First-principles data

bare Mo(110) slab, reaction MoO2Cl2 → MoO2Cl2* (between the inhibitors) at a full inhibitor layer of C6H6 (bound by C6H6 → C6H5* + ½ H2; 2.6 per nm²), 1.54 nm² cell / optB88-vdW//r2SCAN+rVV10 (remark: not checked against measurements; the inhibitors move aside, over an unknown barrier) / reaction energy (from the separated reactants to the adsorbed products): -1.89 eV
bare Ru(0001), reaction NH3 → NH2* + H*, 1.01 nm² cell / r2SCAN+rVV10 (remark: not checked against measurements) / reaction energy (from the separated reactants to the adsorbed products): -1.50 eV
Si(100)-(2×1) passivated with one Br per dimer atom (two per dimer), etch step (*Si)2(*SiBr)SiBr + H(g) → Si-H-Si, with the radical bridging the two atoms whose bond has parted (H• breaking the Si-Si dimer bond), 1.18 nm² cell / rev-vdW-DF2//r2SCAN+rVV10 (remark: not checked against measurements; its electronic state is in doubt) / reaction energy (from the separated reactants to the product): -1.06 eV
reaction Ni(iPr-amd)* → Ni* + iPr-amd* on Al/Ni-terminated NiAl(110), iPr-amd: N,N'-diisopropylacetamidinate / r2SCAN+rVV10//rev-vdW-DF2 (remark: this method puts whole depositions too far uphill) / reaction energy (each species adsorbed separately): 0.37 eV